{"compound": "Si2H6* → SiH3SiH2* + H* on Cl-precovered Ni/Si-terminated NiSi(111) (6.9 Cl/nm²)", "system": "in-plane cell area 1.16 nm²", "method": "rev-vdW-DF2", "remark": "this method missed its lab check on clean surfaces' barriers; the surface itself rearranges; it binds differently on the clean surface; the clean surface's value is doubtful", "transition-state energy relative to that on the clean surface, both referenced to the gas phase [eV]": 0.22}
{"compound": "a-InGaZnO4 model prepared by cooling at 270 K/ps", "system": "O atom (neighbours Ga at 1.93 Å (which has 5 O), Zn at 2.03 Å (5 O), In at 2.12 Å (6 O), In at 2.28 Å (6 O)), 1 eV broadening applied, energies calibrated with the experimental ZnO peak, for defect-free quenched realization 5 after reorganising to a lower-energy structure", "method": "r²SCAN with half a core hole", "remark": "not checked against measurements; a learned potential made the glass", "O K-edge absorption cross section at the 1st of 2 peaks [Mb]": 1.39, "σ_peak (O K-edge, 2nd of 2 peaks) [Mb]": 0.86}
{"compound": "the reaction HCO* → CH* + O* on Si-terminated Mo3Si(110) precovered with 17.7 Si per nm²", "system": "1.35 nm² cell", "method": "r²SCAN+rVV10//rev-vdW-DF2", "remark": "the same calculation in rev-vdW-DF2 missed its lab check on clean surfaces' barriers; the surface itself rearranges; an adsorbed state may be short-lived; the search may have missed a lower arrangement of the layer", "reverse Ea relative to isolated adsorbed products [eV]": 2.53}
{"compound": "Rh atom dissolved interstitially in amorphous GeSe", "system": "net charge 0, mean of per-cell minimum-energy sites", "method": "PBEsol on r²SCAN geometries", "remark": "not checked against measurements; a learned potential made the glass", "dissolution energy relative to bulk Rh [eV]": -0.82, "solution energy relative to a free Rh atom [eV]": -7.49}
{"compound": "tetragonal (P42/nmc) ZrO2 with Ce on 6.25% of the cation sites", "system": "clamped to the polar phase's (001) plane at +2% biaxial strain, in its own lowest orientation, one quasi-random Zr30Ce2O64 cell", "method": "PBEsol", "remark": "the same calculation in r2SCAN+rVV10 missed its lab check; the tetragonal cell is distorted, and is tetragonal only on average", "total energy relative to the ferroelectric orthorhombic (Pca2_1) film [meV per formula unit]": -27.0}
{"compound": "amorphous In-Ga oxide (In:Ga = 2:1)", "system": "O atom (bonded to 3 In and 1 Ga; 2.89 Å from the defect) at an O vacancy with one H 4.4 Å away (charge +1; as H on metal; the missing O was bonded to 1 In and 2 Ga; the metals nearest to the vacant site are Ga at 2.1 Å, Ga at 2.5 Å, In at 2.7 Å, In at 3.1 Å and Ga at 3.2 Å)", "method": "HSE06 on r²SCAN geometries", "remark": "such values missed their lab check; a learned potential made the glass", "¹⁷O quadrupole coupling C_Q (eQV_zz/h) [MHz]": 3.49}
{"compound": "AlI adspecies on the Al termination of NiAl(100)", "method": "r²SCAN+rVV10//rev-vdW-DF2", "remark": "the same calculation in rev-vdW-DF2 missed its lab check", "ΔE_ads (negative for stable adsorption) [eV]": -3.18, "formation energy with Al(s), HI(g) and H2(g) as reference states [eV]": -2.32}
{"compound": "wurtzite AlN", "space_group": "#186", "system": "Be on the Al site complexed with a vacant N site, charge -1, Cs symmetry, atom: the defect's Be, with 3 N as neighbours", "method": "r2SCAN", "highest single-atom vibrational wavenumber with all other atoms frozen [cm^-1]": 655, "middle principal Einstein frequency of the atom with the rest of the lattice held fixed [cm^-1]": 625, "Einstein wavenumber along the softest principal axis (all other atoms fixed) [cm^-1]": 467}
{"compound": "reaction Al(CH3CH(CH2)CH3)3* → Al(CH3CH(CH2)CH3)2* + CH3CH(CH2)CH3* on Al-terminated RuAl(100) precovered with 6.2 CO per nm²", "system": "in-plane cell area 1.61 nm²", "method": "harmonic transition-state theory on r²SCAN+rVV10//rev-vdW-DF2", "remark": "the same calculation in rev-vdW-DF2 missed its lab check on clean surfaces' barriers; the layer rearranges into a higher form than its reference, and a lower one may exist; an adsorbed state may be short-lived; the barrier may be far too high, as the path may not begin at the reactant's lowest pose; only an estimate, as no saddle converged; may be too fast, as any rise to the separated fragments isn't counted", "log10 of the rate constant of the forward reaction in s⁻¹ at 200 °C": -1.7, "log10 of the rate constant of the forward reaction in s⁻¹ at 300 °C": 0.9, "log10 of the rate constant of the forward reaction in s⁻¹ at 400 °C": 2.7}
{"compound": "amorphous gallium zinc oxide with an atomic Ga:Zn ratio of 5:1", "system": "15 non-hydroxyl O atoms (those within 4 Å of the defect) at interstitial H (charge +1; as a hydroxyl; nearest metals Ga at 2.4 Å, Ga at 2.5 Å, Ga at 2.5 Å, Zn at 3.0 Å and Ga at 3.1 Å)", "method": "r2SCAN", "remark": "not checked against measurements; a learned potential made the glass; without the cell's charged background, about 0.2 eV higher per unit of positive charge", "average initial-state O 1s BE shift vs. the same atoms in the defect-free cell [eV]": 0.19}
{"compound": "am-Ga2O3", "system": "O atom (bonded to 3 Ga; 3.64 Å from the defect) at an O vacancy holding one H (charge +1; as H on metal; the missing O was bonded to 3 Ga; nearest metals Ga at 1.9 Å, Ga at 2.2 Å, Ga at 2.6 Å, Ga at 2.7 Å and Ga at 2.9 Å)", "method": "r2SCAN", "remark": "such values missed their lab check; a learned potential made the glass", "¹⁷O quadrupole coupling C_Q (eQV_zz/h) [MHz]": 4.81, "electric field gradient asymmetry parameter": 0.53}
{"compound": "amorphous Ga-Zn oxide (Ga:Zn = 1:1)", "system": "Ga atom (with a share of the trapped electrons; neighbours O at 1.85, 1.92 and 1.94 Å; nearest metal Zn at 2.43 Å; 1.47 Å from the defect) at an O vacancy with one H 2.8 Å away (charge -1; as H on metal; the missing O was bonded to 2 Ga and 1 Zn; the metals nearest to the vacant site are Ga at 1.5 Å, Zn at 1.9 Å, Ga at 2.1 Å, Zn at 3.3 Å and Ga at 3.4 Å)", "method": "r2SCAN", "remark": "not checked against measurements; a learned potential made the glass; metals trap two of the electrons; without the cell's charged background, about 0.2 eV higher per unit of positive charge; with the core hole its sign may differ", "initial-state Ga 1s core-level binding energy shift relative to the Ga average in the defect-free film [eV]": -0.22, "initial-state chemical shift of the Ga 1s XPS binding energy from the same atom's defect-free value [eV]": -0.16}
{"compound": "dissociation of adsorbed SiFI2 into adsorbed SiI2 and F on the Co/Si-terminated CoSi2(110) surface", "method": "harmonic transition-state theory on rev-vdW-DF2", "remark": "this method missed its lab check on barriers", "log10 of the rate constant of the forward reaction in s⁻¹ at 200 °C": 4.0, "log10 of the rate constant of the forward reaction in s⁻¹ at 300 °C": 5.5, "log10 of the rate constant of the forward reaction in s⁻¹ at 400 °C": 6.5}
{"compound": "formation of [RuBr2(H2O)4]⁺ from [RuBr(H2O)5]²⁺ and Br⁻ in water with loss of H2O", "method": "r²SCAN-D4/SMD//B3LYP-D4 with no outer waters", "remark": "the same calculation in ωB97M-V/SMD missed its lab check; the method's mean absolute error on like measurements is 10.1 log units", "log K for binding at 25 °C": 12.1}
{"compound": "the reaction cyclo[CCCHCH2CHCCHCH]* → CCHCH2CHCCHCHC* on Pt(111)", "method": "rev-vdW-DF2", "remark": "not checked against measurements", "ΔEr (each adsorbed species calculated separately) [eV]": -0.67}
{"compound": "Ti-site co-substituted CaTiO3 perovskite (1 Zn + 2 Nb, 8-f.u. cell)", "system": "minimum-energy configuration among those sampled, fully optimized, P1 symmetry, a ≤ b ≤ c in pseudocubic notation", "method": "LDA", "remark": "not checked against measurements; includes local shifts around the defects", "mean Ti polar displacement ⟨ua⟩ [angstrom]": 0.008, "average Ti polar off-centering along b [angstrom]": 0.002, "site-averaged Ti polar displacement δc [angstrom]": 0.037}
{"compound": "the reaction Zr(CH3)F3* → ZrF3* + CH3* on Al-terminated D023-ZrAl3(110)", "method": "optB88-vdW//rev-vdW-DF2", "remark": "this method puts whole depositions too far uphill", "ΔEr (each adsorbed species calculated separately) [eV]": 0.57}
{"compound": "amorphous In-Ga-Zn oxide (In:Ga:Zn = 3:2:1)", "system": "Zn atom (neighbours O at 1.92, 1.93, 2.02 and 2.03 Å; nearest metal Zn at 2.74 Å; 2.27 Å from the defect) at interstitial H (charge +1; as a hydroxyl; nearest metals Zn at 2.3 Å, In at 2.4 Å, In at 2.6 Å, In at 2.7 Å and In at 3.5 Å)", "method": "r2SCAN", "remark": "not checked against measurements; a learned potential made the glass; without the cell's charged background, about 0.2 eV higher per unit of positive charge; with the core hole its sign may differ", "initial-state Zn 1s core-level binding energy shift relative to the Zn average in the defect-free film [eV]": 0.19, "initial-state chemical shift of the Zn 1s XPS binding energy from the same atom's defect-free value [eV]": 0.51}
{"compound": "In-Ga-Zn oxide (amorphous, 10:1:1 metal atomic ratio)", "system": "O atom (neighbours In at 2.01 Å (which has 5 O), In at 2.08 Å (6 O); 3.85 Å from the defect) at an O vacancy (charge +2; the missing O was bonded to 2 In and 1 Ga; nearest metals Ga at 1.3 Å, In at 2.4 Å, In at 2.5 Å, Zn at 2.9 Å and In at 3.3 Å)", "method": "HSE06 ΔSCF on r²SCAN geometries", "remark": "not checked against measurements; a learned potential made the glass; includes a lasting rearrangement of the glass; without the cell's charged background, about 0.2 eV higher per unit of positive charge", "EB(O 1s) − ⟨EB(O 1s, defect-free film)⟩ [eV]": -1.12}
{"compound": "Mo2C", "space_group": "#60", "system": "isotypic with ζ-Fe2N, a < c < b, shear on (010) toward [100], fully relaxed except for the applied shear", "method": "r2SCAN", "remark": "not checked against measurements; approximate; only a few wavevectors were tested", "true stress at the onset of the first instability (elastic) [GPa]": 22.0, "critical engineering shear strain γc for the first lattice instability [%]": 14.1}
{"compound": "reaction of SiHCl2I with HI to form SiCl2I2 and H2 in the gas phase", "method": "PBE0-D3(BJ)//ωB97X-D3(BJ)", "remark": "the same calculation in ωB97M-V missed its lab check on activation energies", "ΔH‡ (298 K, singlet path, vs. separated reactants) [kJ mol⁻¹]": 156.8}
{"compound": "interface between Si4O5N2 and Si(001)", "system": "Si dangling bond (backed by three Si, a model of the Pb1 centre) with Sb in place of the Si near the interface, 1.1 Å on the silicon side of interface no. 2", "method": "HISS", "remark": "one site in one model; one charge is only metastable; the same calculation in HSE06 missed its lab check", "(+2/0) charge transition level above the Si VBM [eV]": -0.08, "(+1/0) charge transition level above the Si VBM [eV]": -0.42}
{"compound": "amorphous Ga-Zn oxide (Ga:Zn = 2:1)", "system": "Ga atom (bonded to 4 O; 1.89 Å from the defect) at an O vacancy (charge +2; the missing O was bonded to 3 Ga; nearest metals Ga at 1.9 Å, Ga at 1.9 Å, Ga at 2.1 Å, Ga at 3.2 Å and Zn at 3.5 Å)", "method": "HSE06 on r²SCAN geometries", "remark": "such values missed their lab check; a learned potential made the glass; includes a lasting rearrangement of the glass", "gallium-71 quadrupolar coupling C_Q [MHz]": 12.8}
{"compound": "Pd2Si", "space_group": "#189", "system": "Os dissolved, chemical potentials bounded by the elemental phases or spontaneous vacancy formation, competing compounds not considered", "method": "r2SCAN", "remark": "this method missed its lab check", "equilibrium activation energy for diffusion by the Pd vacancy mechanism, relative to its most stable site (Pd-rich limit) [eV]": 2.94, "Q (V_Pd mechanism, equilibrium, Si-rich, from the most stable site) [eV]": 1.90}